Formula & Space group & Case & Functional & Remark & Ionization energy [eV] \\
\hline
SnSiO4 & P-421m & (100) surface, 6.7 Å film & PBEsol & - & 7.7 \\
Li2TaNbO6 & R-3 & (11-20) surface, 5.2 Å film & PBE & doubtful: the cells may differ in a second way, such as a distortion that only some of them made, so their differences needn't come from the stated change & 6.6 \\
rhombohedral ordered Cd0.5Zn0.5O & R3m, rhombohedral & (11-20) face, 6.9 Å thick layer & PBE & - & 5.7 \\
θ-Al2O3 & C2/m, monoclinic & (001) face, 10.9 Å thick layer & LDA & - & 6.9 \\
monoclinic Si5C3Ge2 & C2, monoclinic & (100) face, 7.6 Å thick layer & PBE & doubtful: the cells may differ in a second way, such as a distortion that only some of them made, so their differences needn't come from the stated change & 4.3 \\
Li4OI2 & I4/mmm & sheet, 2 layers & PBE+D3(BJ) & - & 6.0 \\
orthorhombic InBr & Cmcm, orthorhombic & two-dimensional crystal, 1L nanosheet & SCAN & - & 5.3 \\
monoclinic SnGe4STe4 & Cm, monoclinic & (010) face, 8.4 Å thick layer & HSE06@PBE & - & 5.1 \\